[HSE06 hybrid DFT] Y3TaO7 (C2221): E_f = -3.57 eV atom⁻¹
[r2SCAN+rVV10] VTa₂NbC₄ (P4/mmm) (remark: doubtful: it includes the strain energy of another functional's geometry): E_f = -0.63 eV atom⁻¹
[DFT-LDA] Be₃Hg₂SSe₄ (R3m) (remark: doubtful: it includes the strain energy of another functional's geometry): E_f = -0.48 eV atom⁻¹
[r2SCAN meta-GGA] SbAl₃P₄ (P3m1): E_f = -0.38 eV atom⁻¹
[DFT (PBEsol)] Sr₂Cu₂Ag (Immm): E_f = -0.08 eV atom⁻¹
[r2SCAN+D3(BJ)] HfVBr₆ (P3̄1m): E_f = -1.67 eV atom⁻¹
[DFT (PBEsol)] La3TaO7 (C2221): E_f = -3.42 eV atom⁻¹
[DFT (PBEsol)] La₁₀PN (P2/m): E_f = -0.43 eV atom⁻¹
[DFT (PBEsol)] ZrTiCu₂Si₄ (P4mm): E_f = -0.57 eV atom⁻¹
[PET-MAD-S 1.6+D3(BJ) (machine-learned potential)] PoTe3Se8 (P2/m): E_f = -0.08 eV atom⁻¹
[DFT-LDA] LuNbS₄ (C2/c) (remark: doubtful: it includes the strain energy of another functional's geometry): E_f = -1.39 eV atom⁻¹
[r2SCAN meta-GGA] Pd₂B (C2/m): E_f = -0.17 eV atom⁻¹
[r2SCAN meta-GGA] Y₂Sc₃In₂N₇ (R3m): E_f = -1.44 eV atom⁻¹
[r2SCAN meta-GGA] FeIr₇ (Fm3̄m) (remark: not the ground state): E_f = -0.06 eV atom⁻¹
[DFT-LDA] Sn₄SSe₂Te (Cmmm): E_f = -0.36 eV atom⁻¹
[HSE06 hybrid DFT] LaSe₂ (C2/m) (remark: doubtful: it includes the strain energy of another functional's geometry): E_f = -1.90 eV atom⁻¹